Computed values

Task: estimate the HSE06 on r²SCAN geometries result for an H atom (neighbours Zn at 1.62 Å (which has 3 O), Zn at 1.69 Å (4 O); nearest O at 2.44 and 2.44 Å) at interstitial H (charge -1; as H on metal; nearest metals Zn at 1.6 Å, Zn at 1.7 Å, Ga at 2.7 Å, In at 2.9 Å and In at 3.3 Å) in InGaZnO₄ (amorphous, quench rate = 3 K/ps) (remark: such values missed their lab check, which had only other elements; a learned potential made the glass; usually not the lowest form at this charge).
Answer: ²H NMR quadrupolar coupling parameter C_Q 0.050 MHz and quadrupole asymmetry parameter η 0.88